Within MACE-MPA-0 (machine-learned potential), TaWMo2Ge4Si4 in Imm2 (at p = 10 GPa) is found to have a volume per atom of 14.0 Å^3/atom. Within PET-OMat-S+D3(BJ) (machine-learned potential), YInGa2N4 in I-4 is found to have a polycrystalline shear modulus in the Voigt-Reuss-Hill approximation of 50.53 GPa, a Hill Young's modulus EH of 135.3 GPa, a single-crystal elastic constant C11 of 197.4 GPa, a single-crystal elastic constant C12 of 119.1 GPa, a single-crystal elastic constant C13 of 121.2 GPa and a single-crystal elastic constant C33 of 157.0 GPa. BC2N in P222_1 was studied in DFT-PBEsol, where its longest B bond length in the first coordination shell equals 1.582 angstrom. La2Mn2SnO9 in C2/m was studied in PBE+U, where its total magnetic moment per atom equals 0.43 μ_B/atom. Within DFT-PBE, ordered InSe0.125S0.125Te0.75 in Cmm2 (uniaxial [001] strain of +3%) is found to have a volume per atom of 33.2 Å^3/atom. Si2CO6 in C2 (+2% uniaxial strain along [010]) was studied in HSE06@PBE, where its calculated direct gap Eg,dir equals 8.125 eV. B2PN in P-4m2 was studied in DFT-PBE, where its bulk elastic modulus equals 221 GPa. Within PBE+U, Zn3InFeO6 in Cm is found to have an E_f of -1.81 eV/atom.